First-principles data

Crystal, Space group, Case, Theory, "Molecular H2 adsorption energy (DFT, r2SCAN) [eV]"
Cd2HgY, Cmcm, (110) surface plane, DFT-r2SCAN, -0.23